Calculated properties

Na₄OBr₂ (I4/mmm), positive charge carriers (holes) | HSE06 with spin–orbit coupling (remark: The holes are so heavy that they may hop rather than move in bands, which the calculation assumes) | S at carrier concentration 1e+18 cm⁻³ and T = 600 K: 837 μV K⁻¹ | S at carrier concentration 1e+19 cm⁻³ and T = 600 K: 638 μV K⁻¹ | S at carrier concentration 1e+20 cm⁻³ and T = 600 K: 440 μV K⁻¹ | S at carrier concentration 1e+21 cm⁻³ and T = 600 K: 243 μV K⁻¹
post-aragonite SrCO₃ (Pmmn), electrons in the conduction band | HSE06 with spin–orbit coupling | S at carrier concentration 1e+18 cm⁻³ and T = 600 K: -842 μV K⁻¹ | S at carrier concentration 1e+19 cm⁻³ and T = 600 K: -644 μV K⁻¹ | S at carrier concentration 1e+20 cm⁻³ and T = 600 K: -446 μV K⁻¹ | S at carrier concentration 1e+21 cm⁻³ and T = 600 K: -248 μV K⁻¹
AlPO₄ (P2₁), positive charge carriers (holes) | HSE06 with spin–orbit coupling | S at carrier concentration 1e+18 cm⁻³ and T = 600 K: 780 μV K⁻¹ | S at carrier concentration 1e+19 cm⁻³ and T = 600 K: 582 μV K⁻¹ | S at carrier concentration 1e+20 cm⁻³ and T = 600 K: 384 μV K⁻¹ | S at carrier concentration 1e+21 cm⁻³ and T = 600 K: 191 μV K⁻¹
Mg₂ZnTe₃ (Cc), electrons in the conduction band | r2SCAN with spin–orbit coupling | S at carrier concentration 1e+18 cm⁻³ and T = 600 K: -378 μV K⁻¹ | S at carrier concentration 1e+19 cm⁻³ and T = 600 K: -197 μV K⁻¹ | S at carrier concentration 1e+20 cm⁻³ and T = 600 K: -125 μV K⁻¹ | S at carrier concentration 1e+21 cm⁻³ and T = 600 K: -94 μV K⁻¹
C₄H₁₄F₅InN₂ (Ibam), positive charge carriers (holes) | r2SCAN with spin–orbit coupling (remark: The holes are so heavy that they may hop rather than move in bands, which the calculation assumes) | S at carrier concentration 1e+18 cm⁻³ and T = 600 K: 837 μV K⁻¹ | S at carrier concentration 1e+19 cm⁻³ and T = 600 K: 639 μV K⁻¹ | S at carrier concentration 1e+20 cm⁻³ and T = 600 K: 440 μV K⁻¹ | S at carrier concentration 1e+21 cm⁻³ and T = 600 K: 241 μV K⁻¹
ZnO (R3m), positive charge carriers (holes) | r2SCAN with spin–orbit coupling (remark: The undoped crystal's own electrons and holes change the coefficient by 10 μV/K or more up to 10¹⁸ per cm³ at 900 K, and the second set's often at heavier doping and lower temperature too. Those values hang on the gap, and on giving electrons and holes the same relaxation time. r2SCAN usually makes a gap too narrow. HSE06 gives these bands a gap of 2.47 eV) | S at carrier concentration 1e+18 cm⁻³ and T = 600 K: 744 μV K⁻¹ | S at carrier concentration 1e+19 cm⁻³ and T = 600 K: 546 μV K⁻¹ | S at carrier concentration 1e+20 cm⁻³ and T = 600 K: 350 μV K⁻¹ | S at carrier concentration 1e+21 cm⁻³ and T = 600 K: 169 μV K⁻¹
Ca₂ZrSnO₆ (R3), electrons in the conduction band | r2SCAN with spin–orbit coupling | S at carrier concentration 1e+18 cm⁻³ and T = 600 K: -652 μV K⁻¹ | S at carrier concentration 1e+19 cm⁻³ and T = 600 K: -454 μV K⁻¹ | S at carrier concentration 1e+20 cm⁻³ and T = 600 K: -261 μV K⁻¹ | S at carrier concentration 1e+21 cm⁻³ and T = 600 K: -103 μV K⁻¹
K2TiSi6O15 (P-1), holes | r2SCAN with spin–orbit coupling (remark: The holes are so heavy that they may hop rather than move in bands, which the calculation assumes) | S at carrier concentration 1e+18 cm⁻³ and T = 600 K: 755 μV K⁻¹ | S at carrier concentration 1e+19 cm⁻³ and T = 600 K: 557 μV K⁻¹ | S at carrier concentration 1e+20 cm⁻³ and T = 600 K: 358 μV K⁻¹ | S at carrier concentration 1e+21 cm⁻³ and T = 600 K: 154 μV K⁻¹
Sr₂Bi (I4/mmm), positive charge carriers (holes) | r2SCAN with spin–orbit coupling (remark: The undoped crystal's own electrons and holes change the coefficient by 10 μV/K or more up to 10²⁰ per cm³ at 300 K, up to 10²¹ at 600 K and up to 10²¹ at 900 K, and the second set's often at heavier doping and lower temperature too. Those values, of which some even have their sign reversed, hang on the overlap, and on giving electrons and holes the same relaxation time. r2SCAN can close a real gap. HSE06 gives these bands no gap) | S at carrier concentration 1e+18 cm⁻³ and T = 600 K: 2 μV K⁻¹ | S at carrier concentration 1e+19 cm⁻³ and T = 600 K: 3 μV K⁻¹ | S at carrier concentration 1e+20 cm⁻³ and T = 600 K: 9 μV K⁻¹ | S at carrier concentration 1e+21 cm⁻³ and T = 600 K: 21 μV K⁻¹
ScIr₃Si₇ (R3̄c), positive charge carriers (holes) | r2SCAN with spin–orbit coupling (remark: The undoped crystal's own electrons and holes change the coefficient by 10 μV/K or more up to 10²⁰ per cm³ at 300 K, up to 10²⁰ at 600 K and up to 10²⁰ at 900 K, and the second set's often at heavier doping and lower temperature too. Those values, of which some even have their sign reversed, hang on the overlap, and on giving electrons and holes the same relaxation time. HSE06 gives these bands no gap) | S at carrier concentration 1e+18 cm⁻³ and T = 600 K: -40 μV K⁻¹ | S at carrier concentration 1e+19 cm⁻³ and T = 600 K: -37 μV K⁻¹ | S at carrier concentration 1e+20 cm⁻³ and T = 600 K: -5 μV K⁻¹ | S at carrier concentration 1e+21 cm⁻³ and T = 600 K: 38 μV K⁻¹
β-NaGaO₂, positive charge carriers (holes) | r2SCAN with spin–orbit coupling | S at carrier concentration 1e+18 cm⁻³ and T = 600 K: 828 μV K⁻¹ | S at carrier concentration 1e+19 cm⁻³ and T = 600 K: 630 μV K⁻¹ | S at carrier concentration 1e+20 cm⁻³ and T = 600 K: 433 μV K⁻¹ | S at carrier concentration 1e+21 cm⁻³ and T = 600 K: 242 μV K⁻¹
Al₂GeO₄ (Ama2), electrons in the conduction band | HSE06 with spin–orbit coupling | S at carrier concentration 1e+18 cm⁻³ and T = 600 K: -648 μV K⁻¹ | S at carrier concentration 1e+19 cm⁻³ and T = 600 K: -452 μV K⁻¹ | S at carrier concentration 1e+20 cm⁻³ and T = 600 K: -267 μV K⁻¹ | S at carrier concentration 1e+21 cm⁻³ and T = 600 K: -113 μV K⁻¹
Ba₂BiInSe₅ (Cmc2₁), positive charge carriers (holes) | r2SCAN with spin–orbit coupling | S at carrier concentration 1e+18 cm⁻³ and T = 600 K: 634 μV K⁻¹ | S at carrier concentration 1e+19 cm⁻³ and T = 600 K: 436 μV K⁻¹ | S at carrier concentration 1e+20 cm⁻³ and T = 600 K: 242 μV K⁻¹ | S at carrier concentration 1e+21 cm⁻³ and T = 600 K: 68 μV K⁻¹
La3AgSnS7 (P63), holes | HSE06 with spin–orbit coupling | S at carrier concentration 1e+18 cm⁻³ and T = 600 K: 662 μV K⁻¹ | S at carrier concentration 1e+19 cm⁻³ and T = 600 K: 464 μV K⁻¹ | S at carrier concentration 1e+20 cm⁻³ and T = 600 K: 272 μV K⁻¹ | S at carrier concentration 1e+21 cm⁻³ and T = 600 K: 102 μV K⁻¹
ScI₃ (R3̄), positive charge carriers (holes) | r2SCAN with spin–orbit coupling | S at carrier concentration 1e+18 cm⁻³ and T = 600 K: 636 μV K⁻¹ | S at carrier concentration 1e+19 cm⁻³ and T = 600 K: 438 μV K⁻¹ | S at carrier concentration 1e+20 cm⁻³ and T = 600 K: 245 μV K⁻¹ | S at carrier concentration 1e+21 cm⁻³ and T = 600 K: 81 μV K⁻¹
Ca₂NF (Fd3̄m), electrons in the conduction band | r2SCAN with spin–orbit coupling | S at carrier concentration 1e+18 cm⁻³ and T = 600 K: -494 μV K⁻¹ | S at carrier concentration 1e+19 cm⁻³ and T = 600 K: -299 μV K⁻¹ | S at carrier concentration 1e+20 cm⁻³ and T = 600 K: -127 μV K⁻¹
Tl₂SnO₃ (Pnma), electrons in the conduction band | HSE06 with spin–orbit coupling | S at carrier concentration 1e+18 cm⁻³ and T = 600 K: -577 μV K⁻¹ | S at carrier concentration 1e+19 cm⁻³ and T = 600 K: -386 μV K⁻¹ | S at carrier concentration 1e+20 cm⁻³ and T = 600 K: -226 μV K⁻¹ | S at carrier concentration 1e+21 cm⁻³ and T = 600 K: -76 μV K⁻¹
CaGaO(BO3) (Ccc2), holes | r2SCAN with spin–orbit coupling (remark: The holes are so heavy that they may hop rather than move in bands, which the calculation assumes) | S at carrier concentration 1e+18 cm⁻³ and T = 600 K: 870 μV K⁻¹ | S at carrier concentration 1e+19 cm⁻³ and T = 600 K: 671 μV K⁻¹ | S at carrier concentration 1e+20 cm⁻³ and T = 600 K: 473 μV K⁻¹ | S at carrier concentration 1e+21 cm⁻³ and T = 600 K: 273 μV K⁻¹
LaOS (Cmce), electrons | HSE06 with spin–orbit coupling | S at carrier concentration 1e+18 cm⁻³ and T = 600 K: -755 μV K⁻¹ | S at carrier concentration 1e+19 cm⁻³ and T = 600 K: -557 μV K⁻¹ | S at carrier concentration 1e+20 cm⁻³ and T = 600 K: -359 μV K⁻¹ | S at carrier concentration 1e+21 cm⁻³ and T = 600 K: -164 μV K⁻¹
Zr₃TiO₈ (I4̄2m), positive charge carriers (holes) | HSE06 with spin–orbit coupling | S at carrier concentration 1e+18 cm⁻³ and T = 600 K: 804 μV K⁻¹ | S at carrier concentration 1e+19 cm⁻³ and T = 600 K: 605 μV K⁻¹ | S at carrier concentration 1e+20 cm⁻³ and T = 600 K: 408 μV K⁻¹ | S at carrier concentration 1e+21 cm⁻³ and T = 600 K: 222 μV K⁻¹
rosiaite (PbSb₂O₆), positive charge carriers (holes) | HSE06 with spin–orbit coupling | S at carrier concentration 1e+18 cm⁻³ and T = 600 K: 599 μV K⁻¹ | S at carrier concentration 1e+19 cm⁻³ and T = 600 K: 402 μV K⁻¹ | S at carrier concentration 1e+20 cm⁻³ and T = 600 K: 214 μV K⁻¹ | S at carrier concentration 1e+21 cm⁻³ and T = 600 K: 88 μV K⁻¹
Tl₂WO₄ (P3̄m1), electrons in the conduction band | r2SCAN with spin–orbit coupling | S at carrier concentration 1e+18 cm⁻³ and T = 600 K: -723 μV K⁻¹ | S at carrier concentration 1e+19 cm⁻³ and T = 600 K: -525 μV K⁻¹ | S at carrier concentration 1e+20 cm⁻³ and T = 600 K: -326 μV K⁻¹ | S at carrier concentration 1e+21 cm⁻³ and T = 600 K: -129 μV K⁻¹
Cs₂Te₅ (Cmcm), positive charge carriers (holes) | HSE06 with spin–orbit coupling | S at carrier concentration 1e+18 cm⁻³ and T = 600 K: 520 μV K⁻¹ | S at carrier concentration 1e+19 cm⁻³ and T = 600 K: 326 μV K⁻¹ | S at carrier concentration 1e+20 cm⁻³ and T = 600 K: 164 μV K⁻¹ | S at carrier concentration 1e+21 cm⁻³ and T = 600 K: 82 μV K⁻¹
Ba₃Ti₃O₆(BO₃)₂ (P6̄2m), positive charge carriers (holes) | HSE06 with spin–orbit coupling (remark: The holes are so heavy that they may hop rather than move in bands, which the calculation assumes) | S at carrier concentration 1e+18 cm⁻³ and T = 600 K: 814 μV K⁻¹ | S at carrier concentration 1e+19 cm⁻³ and T = 600 K: 615 μV K⁻¹ | S at carrier concentration 1e+20 cm⁻³ and T = 600 K: 417 μV K⁻¹ | S at carrier concentration 1e+21 cm⁻³ and T = 600 K: 218 μV K⁻¹